DFT results

Q: What does Stillinger-Weber (force field) give for ordered HgS0.5Te0.5 (space group P3m1, no. 156) (biaxially strained by +1% in the (0001) plane, cell otherwise fixed)?
A: The strain energy is 1.906 meV/atom and the mean in-plane stress (negative in compression) is 1.068 GPa.

Task: estimate the GFN1-xTB (tight binding) result for CoNiSi4 (cobalt nickel silicide) (space group P4/mmm, no. 123) (uniaxial strain ε = +1.5% along [100]).
Answer: strain energy 1.109 meV/atom and σ (uniaxial, tension positive) 1.722 GPa

Q: What does PET-OMAD-S (machine-learned potential) give for ZrNb2MoN4 (zirconium niobium molybdenum nitride) (space group P-3m1, no. 164) (biaxial ε_∥ = -2%, (11-20) plane)?
A: The strain energy is 15.45 meV/atom and the mean in-plane stress (negative in compression) is -11.68 GPa.

Q: What does PET-MAD-S 1.6 (machine-learned potential) give for Ba4PbTi5O15 (barium lead titanium oxide) (space group P4/mmm, no. 123) (biaxial ε_∥ = +0.75%, (001) plane)?
A: The strain energy is 1.432 meV/atom and the mean in-plane stress (negative in compression) is 2.392 GPa.

Task: estimate the DFT-PBEsol result for ordered Ge0.75Si0.25 (space group P3m1, no. 156) (+3.6% strain along [11-20], no Poisson relaxation).
Answer: strain energy 12.51 meV/atom and σ (uniaxial, tension positive) 4.919 GPa

Task: estimate the PET-MAD-S 1.6 (machine-learned potential) result for tetragonal rutile SnO2 (biaxially strained by +2.4% in the (110) plane, cell otherwise fixed).
Answer: strain energy 22.34 meV/atom and mean in-plane stress (negative in compression) 11.71 GPa

Q: What does PET-OMAD-S (machine-learned potential) give for vacancy-ordered double perovskite HfCs2I6 (biaxial ε_∥ = +1%, (110) plane)?
A: The strain energy is 0.553 meV/atom and the mean in-plane stress (negative in compression) is 0.197 GPa.

Task: estimate the DFT-PBEsol result for ordered Ta0.25Nb0.75P (space group C2, no. 5) (+2.25% strain along [100], no Poisson relaxation).
Answer: strain energy 10.52 meV/atom and σ (uniaxial, tension positive) 9.692 GPa

Task: estimate the PET-MAD-S 1.6 (machine-learned potential) result for NaNO3 (space group R32) (+6.75% shear strain between [1-100] and [0001]).
Answer: strain energy 1.064 meV/atom and shear stress τ 0.468 GPa

Q: What does DFT-PBEsol give for cotunnite (PbCl2) (space group Pnma, no. 62) (biaxial ε_∥ = +2.4%, (010) plane)?
A: The strain energy is 2.713 meV/atom and the mean in-plane stress (negative in compression) is 0.754 GPa.

Task: estimate the PET-OMAD-S (machine-learned potential) result for ordered LiTa0.5Nb0.5O3 (space group R3, no. 146) ([1-100], [11-20] shear strain component = +4.5%).
Answer: strain energy 5.169 meV/atom and shear stress τ 3.480 GPa

Q: What does PET-OMat-S (machine-learned potential) give for LaSb5O12 (space group R-3m, no. 166) (biaxially strained by +1.5% in the (0001) plane, cell otherwise fixed)?
A: The strain energy is 5.023 meV/atom and the mean in-plane stress (negative in compression) is 3.532 GPa.